First-principles data

(Sc + Ta)-doped rutile TiO$_{2}$ (8-f.u. cell, Ti sites substituted with 1 Sc and 1 Ta), most stable configuration found, cell and ions fully relaxed, Cm symmetry, ideal rutile axes (a ≤ b) by DFT (LDA) (remark: not checked against measurements; functionals give different space groups; the cell is polar, so this may be a frozen ferroelectric's response; undoped rutile TiO2 comes out much too soft; includes local shifts around the defects) → P$_{ion}$ (formal charges) 2.8 μC/cm2
rutile cell of 8 TiO$_{2}$ formula units with substitution of 2 Al for Ti and 2 Cl for O, most stable configuration found, cell and ions fully relaxed, Cm symmetry, ideal rutile axes (a ≤ b) by DFT (PBEsol) (remark: not checked against measurements; the cell is polar, so this may be a frozen ferroelectric's response; undoped rutile TiO2 comes out much too soft; includes local shifts around the defects) → P$_{ion}$ (formal charges) 23.4 μC/cm2
8-formula-unit SrTiO$_{3}$ perovskite supercell with 4 Ca substituted for Sr, (001)-oriented film, +2% biaxial epitaxial strain, one SQS supercell, Pm symmetry, a$_{pc}$ ≤ b$_{pc}$ by r²SCAN+rVV10 (remark: not checked against measurements; the perovskite cell's tilts and polarity may come from its cation order; for one orientation of the dopants; the cell is polar, so this may be a frozen ferroelectric's response; omits the quantum motion that keeps real SrTiO3 non-polar; includes local shifts around the defects) → P$_{ion}$ (formal charges) 34.4 μC/cm2
rutile-phase TiO$_{2}$ containing 2 Sc in place of Ti and 1 vacant O site per 8 formula units, fully strained (110) epilayer on SnO$_{2}$, lowest-energy configuration sampled, SG Cm, axes as in ideal rutile, a ≤ b by r²SCAN+rVV10 (remark: not checked against measurements; for one orientation of the dopants; the cell is polar, so this may be a frozen ferroelectric's response; undoped rutile TiO2 comes out much too soft; includes local shifts around the defects) → P$_{ion}$ (formal charges) 3.0 μC/cm2
rutile TiO$_{2}$ supercell (8 formula units) with 1 Zr substituting for Ti, commensurately strained (110) film on SnO$_{2}$, P1 structure, indexed on the ideal rutile cell with a ≤ b by DFT (PBEsol) (remark: not checked against measurements; functionals give different space groups; for one orientation of the dopants; the cell is polar, so this may be a frozen ferroelectric's response; undoped rutile TiO2 comes out much too soft; includes local shifts around the defects) → P$_{ion}$ (formal charges) 23.7 μC/cm2
a (110) superlattice of rutile TiO2 and SnO2, 1 and 1 cation planes in turn, stress-free, space group Pm, the ideal rutile cell's axes a ≤ b by r²SCAN+rVV10 (remark: not checked against measurements; the cell is polar, so this may be a frozen ferroelectric's response; undoped rutile TiO2 comes out much too soft) → P$_{ion}$ (formal charges) 17.1 μC/cm2
4-formula-unit SrTiO$_{3}$ perovskite supercell with 1 Ba substituted for Sr, (111) film at +2% biaxial strain, space group Pm, pseudocubic axes a ≤ b ≤ c by DFT (PBEsol) (remark: not checked against measurements; for one orientation of the dopants; the cell is polar, so this may be a frozen ferroelectric's response; omits the quantum motion that keeps real SrTiO3 non-polar; includes local shifts around the defects) → P$_{ion}$ (formal charges) 25.7 μC/cm2
rutile TiO$_{2}$ supercell (8 formula units) with 1 Sn substituting for Ti, pseudomorphic (101) film on SnO$_{2}$, P1 symmetry, referred to the ideal rutile axes by r²SCAN+rVV10 (remark: not checked against measurements; for one orientation of the dopants; the cell is polar, so this may be a frozen ferroelectric's response; undoped rutile TiO2 comes out much too soft; includes local shifts around the defects) → P$_{ion}$ (formal charges) 6.5 μC/cm2
(Be + Ta)-doped rutile TiO$_{2}$ (8-f.u. cell, Ti sites substituted with 1 Be and 2 Ta), most stable configuration found, cell and ions fully relaxed, Cm symmetry, ideal rutile axes (a ≤ b) by r²SCAN+rVV10 (remark: not checked against measurements; the rutile cell is partly reconstructed; the cell is polar, so this may be a frozen ferroelectric's response; undoped rutile TiO2 comes out much too soft; includes local shifts around the defects) → P$_{ion}$ (formal charges) 21.2 μC/cm2
8-formula-unit SrTiO$_{3}$ perovskite supercell with 6 Zr substituted for Ti, single quasirandom supercell with P21 symmetry at zero stress, pseudocubic axes a, b, c from shortest to longest by r²SCAN+rVV10 (remark: not checked against measurements; the cell is polar, so this may be a frozen ferroelectric's response; omits the quantum motion that keeps real SrTiO3 non-polar; includes local shifts around the defects) → P$_{ion}$ (formal charges) 6.2 μC/cm2
anatase TiO$_{2}$ supercell of 12 formula units with 2 Ti replaced by Y and 1 O vacancy, most stable arrangement identified, P1 cell fully relaxed at 0 GPa, ideal anatase axis convention with a ≤ b by DFT (PBEsol) (remark: not checked against measurements; the cell is polar, so this may be a frozen ferroelectric's response; includes local shifts around the defects) → P$_{ion}$ (formal charges) 1.9 μC/cm2
8-formula-unit BaTiO$_{3}$ perovskite supercell with 7 Ca substituted for Ba, stress-free crystal modeled by one SQS with Pm symmetry, pseudocubic lattice constants a ≤ b ≤ c by DFT (PBEsol) (remark: not checked against measurements; the cell is polar, so this may be a frozen ferroelectric's response; includes local shifts around the defects) → P$_{ion}$ (formal charges) 33.3 μC/cm2
4-formula-unit SrTiO$_{3}$ perovskite supercell with 3 Ba substituted for Sr, lowest arrangement found, (001) film at -1% biaxial strain, space group Pm, pseudocubic axes a ≤ b by r²SCAN+rVV10 (remark: not checked against measurements; functionals give different space groups; for one orientation of the dopants; the cell is polar, so this may be a frozen ferroelectric's response; omits the quantum motion that keeps real SrTiO3 non-polar; includes local shifts around the defects) → P$_{ion}$ (formal charges) 20.9 μC/cm2
perovskite SrTiO3, (110) film clamped to the lattice of SrMoO3, space group P1, pseudocubic axes a ≤ b by DFT (PBEsol) (remark: not checked against measurements; the cell is polar, so this may be a frozen ferroelectric's response; omits the quantum motion that keeps real SrTiO3 non-polar) → P$_{ion}$ (formal charges) 20.8 μC/cm2
rutile TiO$_{2}$ supercell (8 formula units) with 5 Zr substituting for Ti, one quasi-random arrangement, cell and ions relaxed, Imm2, parent rutile cell axes chosen with a ≤ b by r²SCAN+rVV10 (remark: not checked against measurements; the cell is polar, so this may be a frozen ferroelectric's response; undoped rutile TiO2 comes out much too soft; includes local shifts around the defects) → P$_{ion}$ (formal charges) 11.6 μC/cm2
Ca$_{3}$Zr$_{2}$O$_{7}$ (Ruddlesden-Popper), (001) film at +2% biaxial strain, space group Cmc21, the ideal Ruddlesden-Popper cell's axes a ≤ b by DFT (PBEsol) (remark: not checked against measurements; the cell is polar, so this may be a frozen ferroelectric's response) → P$_{ion}$ (formal charges) 16.1 μC/cm2